DFT results

Formula; Space group; Case; Theory; Remark; Result
BiTeS; C2/m; +2% biaxial strain in the (001) plane; DFT (PBEsol); -; "strain energy Es 3.831 meV/atom; avg. in-plane stress (+ = tension) 0.967 GPa"
PdPt2Al; P4/mmm; -; DFT (PBEsol); -; softest optical mode frequency at q = 0 (negative if unstable) 99.23 cm⁻¹
Hf2Ir2Co2GaAl; P-4m2; -0.8% biaxial strain in the (001) plane; DFT (PBEsol); -; mean atomic volume 14.4 Å³ per atom
MgAg2GeSe4; P1; -; MS1; -; "absorption edge at α = 10 μm⁻¹ 1.642 eV; reflectance (589 nm) 24.10 %; refractive index at 589 nm 2.712; extinction coefficient at 589 nm 0.716; refractive index at 193 nm 2.233; extinction coefficient at 193 nm 1.775"
Ba3Ta2O3S4; P63; -; HSE06 hybrid DFT; -; density of electronic states g(E) within roughly 0.4 eV on either side of the Fermi level 0.239 states/eV per atom
Gd2Rh3Al; R-3m; -; r2SCAN meta-GGA; -; "density of electronic states g(E) within roughly 0.2 eV on either side of the Fermi level 0.419 states/eV per atom; electron spin polarization in an energy window around EF 12.00 %; G_VRH 48.57 GPa; VRH Young's modulus 130.0 GPa; C11 225.2 GPa; C12 67.44 GPa"
La2InO2; I4/mmm; +1.6% biaxial strain in the (001) plane; r²SCAN+SOC; doubtful: the average over energy may be far from the value at the Fermi level itself, and can even change the other way; density of electronic states g(E) within roughly 0.2 eV on either side of the Fermi level 0.963 states/eV per atom
Rb3CrO8; I-42m; on the lattice of K3CrO8; RS-DDH; -; computed bandgap 5.37 eV
Co2In3MnS8; R-3m; -; PBEsol+SOC; -; "density of electronic states g(E) within roughly 0.4 eV on either side of the Fermi level 0.576 states/eV per atom; highest spin magnetic moment among all atomic sites 3.545 μB; largest absolute orbital contribution to an atom's magnetic moment 0.196 μB"
Sr2AlNbO6; Fm-3m; +1.5% biaxial strain in the (001) plane; r2SCAN meta-GGA; -; computed smallest direct gap 3.384 eV
In2HfSiO7; Cm; -; DD-r²SCANH; -; computed smallest direct gap 5.744 eV
wolframite-type scandium orthotantalate; -; +1.2% uniaxial strain along [010]; GW (G0W0 from HSE06); -; computed bandgap 6.47 eV